Computed values

Q: What does r²SCAN+U give for CsCuTiF7 [Cmcm]?
A: The D_calc is 3.93 g cm⁻³ and the E_hull (compound itself excluded from the hull) is 55 meV per atom.

Q: What does r2SCAN meta-GGA give for Co₈S₇ [Amm2]?
A: The D_calc is 4.20 g cm⁻³ and the cohesive energy of the solid is 4.16 eV per atom.

Q: What does r2SCAN meta-GGA give for CuZnBeSe₃ [Cc]?
A: The D_calc is 5.21 g cm⁻³, the E_hull (compound itself excluded from the hull) is 51 meV per atom, the cohesive energy of the solid is 3.40 eV per atom and the D(EF) is 0.44 per eV per atom.

Q: What does r2SCAN meta-GGA give for Ta₃B₃C [Cmcm]?
A: The D_calc is 13.51 g cm⁻³, the E_hull (compound itself excluded from the hull) is 8 meV per atom, the cohesive energy of the solid is 7.91 eV per atom and the D(EF) is 0.20 per eV per atom.

Q: What does r2SCAN meta-GGA give for Cu₂ZrCl₆ [R-3]?
A: The D_calc is 3.36 g cm⁻³, the E_hull (compound itself excluded from the hull) is 14 meV per atom and the cohesive energy of the solid is 3.78 eV per atom.

Task: estimate the r²SCAN+rVV10 result for Ag₃Au₅S₄ [P1].
Answer: D_calc 9.59 g cm⁻³, E_hull (compound itself excluded from the hull) 1 meV per atom and cohesive energy of the solid 3.51 eV per atom

Task: estimate the r2SCAN meta-GGA result for Pb₂SnF₆ [P31m].
Answer: D_calc 7.27 g cm⁻³, E_hull (compound itself excluded from the hull) 55 meV per atom and cohesive energy of the solid 4.03 eV per atom

Q: What does r2SCAN meta-GGA give for Mo₅FeB₂ [I4/mcm]?
A: The D_calc is 9.21 g cm⁻³, the E_hull (compound itself excluded from the hull) is 91 meV per atom, the cohesive energy of the solid is 5.84 eV per atom and the D(EF) is 0.49 per eV per atom.

Task: estimate the DFT (PBEsol) result for BiCrSiO₅ [C2/c].
Answer: D_calc 6.60 g cm⁻³

Task: estimate the r²SCAN+D4 result for C₈H₁₀O₂S₂ [P1].
Answer: D_calc 1.47 g cm⁻³ and E_hull (compound itself excluded from the hull) 186 meV per atom

Q: What does optB86b-vdW give for Pt₂Te₃ [R-3c] (no spin)?
A: The D_calc is 10.23 g cm⁻³ and the D(EF) is 0.41 per eV per atom.

Task: estimate the r²SCAN+U result for Mo₂O₅ [Fddd].
Answer: D_calc 4.28 g cm⁻³ and E_hull (compound itself excluded from the hull) 117 meV per atom

Q: What does r2SCAN meta-GGA give for FrCuF₃ [C2/c]?
A: The D_calc is 6.01 g cm⁻³ and the E_hull (compound itself excluded from the hull) is 4 meV per atom.

Task: estimate the r²SCAN+D4 result for C₅H₂N₃Cl [P1].
Answer: D_calc 1.64 g cm⁻³

Q: What does r2SCAN meta-GGA give for K₃FeS₃ [C2/m]?
A: The D_calc is 2.26 g cm⁻³, the E_hull (compound itself excluded from the hull) is -24 meV per atom and the cohesive energy of the solid is 3.50 eV per atom.

Q: What does r2SCAN meta-GGA give for ordered K₀.₅Na₀.₅CoO₂ [I-4]?
A: The D_calc is 3.70 g cm⁻³, the E_hull (compound itself excluded from the hull) is 103 meV per atom and the cohesive energy of the solid is 4.27 eV per atom.

Task: estimate the DFT (PBE) result for BaAuTl₃ [I4mm].
Answer: D_calc 9.93 g cm⁻³, E_hull (compound itself excluded from the hull) 19 meV per atom, cohesive energy of the solid 2.52 eV per atom and D(EF) 0.59 per eV per atom

Q: What does r²SCAN+rVV10 give for HgPt₂Te₃ [P-3m1]?
A: The D_calc is 10.94 g cm⁻³, the E_hull (compound itself excluded from the hull) is -32 meV per atom, the cohesive energy of the solid is 3.81 eV per atom and the D(EF) is 0.20 per eV per atom.

Task: estimate the r2SCAN meta-GGA result for Li4BeB2N4 [P2].
Answer: D_calc 1.80 g cm⁻³, E_hull (compound itself excluded from the hull) 75 meV per atom and cohesive energy of the solid 4.76 eV per atom

Task: estimate the r2SCAN meta-GGA result for Mn2SnOF4 [Imm2].
Answer: D_calc 4.70 g cm⁻³, E_hull (compound itself excluded from the hull) 108 meV per atom and cohesive energy of the solid 4.42 eV per atom

Q: What does r²SCAN+rVV10 give for VFeNi₆ [Fm-3m]?
A: The D_calc is 8.84 g cm⁻³, the E_hull (compound itself excluded from the hull) is 61 meV per atom, the cohesive energy of the solid is 5.03 eV per atom and the D(EF) is 0.73 per eV per atom.

Q: What does r2SCAN meta-GGA give for Mn₃FeIr₆ [Pmma]?
A: The D_calc is 16.66 g cm⁻³, the E_hull (compound itself excluded from the hull) is 64 meV per atom, the cohesive energy of the solid is 5.98 eV per atom and the D(EF) is 0.82 per eV per atom.

Task: estimate the r2SCAN meta-GGA result for Cs₂SiTe₃O₁₂ [R-3m].
Answer: D_calc 5.87 g cm⁻³, E_hull (compound itself excluded from the hull) -28 meV per atom and cohesive energy of the solid 4.20 eV per atom

Q: What does DFT (PBE) give for Cs₄Pd₂Sn₉ [I4mm]?
A: The D_calc is 4.75 g cm⁻³, the E_hull (compound itself excluded from the hull) is 28 meV per atom and the cohesive energy of the solid is 2.90 eV per atom.